First-principles data

When monoclinic SrCuInSe3 [P21/m, no. 11] is calculated with r²SCAN+rVV10 shifted to the HSE06 gap, the static index of refraction (electronic only) is 2.72, the electronic part of the relative permittivity (εel) is 7.42, the refractive index at 589 nm is 3.10, the long-wavelength refractive-index anisotropy is 0.206, the birefringence (λ = 589 nm) is 0.476 and the absorption threshold for vertical transitions at α = 1 μm⁻¹ is 1.37 eV.
When tetragonal SrCu2Au4 [I4/mmm, no. 139] is calculated with r2SCAN, the Sr 4d partial density of states at the Fermi level per eV per Sr atom is 0.35, the Cu 3d partial density of states at the Fermi level per eV per Cu atom is 0.19 and the Au 5d partial density of states at the Fermi level per eV per Au atom is 0.070.
We ran r2SCAN on orthorhombic CaMgAuGa [Amm2, no. 38] and found that its σ_abs/V for a small spherical nanoparticle in water at λ = 400–700 nm is 17 μm²/μm³ and its σ_abs/V for a small spherical nanoparticle in water at λ = 700–1350 nm is 6.2 μm²/μm³.
We ran r²SCAN+U on trigonal HgCdNiF6 [P-31c, no. 163] and found that its average net Bader charge per Hg atom is 1.34 e, its average net Bader charge per Cd atom is 1.54 e, its average net Bader charge per Ni atom is 1.50 e and its average net Bader charge per F atom is -0.73 e.
When Ti2AuIn [P4/mmm] is calculated with r2SCAN, the nearest-neighbour bond length d(Ti–Au) is 2.84 Å and the nearest-neighbour In–In distance is 2.95 Å.
We ran r2SCAN on trigonal Cs3PuNb2O8 [P-3m1, no. 164] and found that its energy above hull (E_hull) is 6 meV atom⁻¹, its cohesive energy is 5.67 eV/atom, its crystallographic density Dx is 5.36 g cm⁻³ and its ΔHf (incl. SOC) is -2.747 eV/atom.
We ran r²SCAN+rVV10 on monoclinic Rb2Ag2PaSe4 [C2/m, no. 12] and found that its rubidium electric field gradient (Vzz) is -2.10 ×10²¹ V/m², its Rb quadrupolar asymmetry parameter ηQ is 0.09, its Rb NQCC (absolute value) is 6.78 MHz, its highest Rb NQR frequency is 3.39 MHz, its silver electric field gradient (Vzz) is -1.33 ×10²¹ V/m² and its Ag quadrupolar asymmetry parameter ηQ is 0.44.
We ran HSE06 on monoclinic PbEuI4 [C2/m, no. 12] and found that its theoretical minimum direct energy gap is 2.61 eV.